DFT results

Compound; Symmetry; Case; Method; Remark; Result
In4Pd2Sc3; P-6; -; r2SCAN meta-GGA; -; E_f -0.7 eV/atom
Au2Ag5; I4/mmm; +2% biaxial strain in (100), no Poisson relaxation; r2SCAN meta-GGA; -; "energy relative to the unstrained structure 10.58 meV atom⁻¹; average in-plane stress (tensile positive) 4.621 GPa"
CaO4; C2/c; -; optB86b-vdW; -; D(E) averaged from about 0.2 eV below to about 0.2 eV above EF 0.866 states/eV per atom
Bi2Ag2Ca2Se3S3; Pm; at the lattice parameters of Sr2Ag2Bi2Se3S3; r2SCAN meta-GGA; doubtful; directionally averaged hole effective mass (harmonic mean) 1.305 m₀
Al3Cu3SeS5; P31m; -; r²SCAN+D3(BJ); -; calculated Eg 1.4 eV
CF3I; Cmce; at 1 GPa; rVV10; without LO-TO splitting; highest Γ-point phonon frequency 1091 1/cm
TaP (tantalum phosphide); P-6m2; -; DFT-LDA; doubtful: it includes the strain energy of another functional's geometry; E − E(I41md) 5.20 meV atom⁻¹
Rh7Au; Fm-3m; -; HSE06 hybrid DFT; -; V/N 14 Å³/atom
CdSbS2Cl; C2/m; -; r2SCAN meta-GGA; -; E_f -0.7 eV/atom
Fe4MnV; F-43m; -; SCAN; doubtful; net magnetic moment μ 1.9 Bohr magnetons per atom
MnFe5; Amm2; -; r2SCAN meta-GGA; -; "D(E) averaged from about 0.2 eV below to about 0.2 eV above EF 1.082 states/eV per atom; near-EF spin polarization -46.24 %; highest spin moment of any atom 2.901 Bohr magnetons"
Ti3Hf3GeSi2; P-62m; -; PET-OMat-S (machine-learned potential); without LO-TO splitting; highest Γ-point phonon frequency 346 1/cm